First-principles data

Q: What does PW6B95-D3(BJ)//ωB97X-D3(BJ) give for NbH3Cl2 + H2 → NbH4Cl + HCl (gas-phase protonolysis) (remark: the same calculation in ωB97M-V missed its lab check on transition metals' reaction enthalpies)?
A: The enthalpy of reaction at 298 K is 202.2 kJ mol⁻¹.

Task: estimate the ωB97M-V/SMD//B3LYP-D4 with no outer waters result for the aqueous conversion of [MoO(C2O4)(OH)(H2O)2] (distorted octahedral, doublet, ligand bound by 2 carboxyl O) to [MoO(C2HO4)(OH)2(H2O)2] (octahedral, doublet, ligand bound by 1 carboxyl O, protonated at carboxyl O) (balanced by liquid water; ligand, in any protonation state: oxalate) (remark: not checked against measurements).
Answer: ΔG°(25 °C) 29.0 kJ mol⁻¹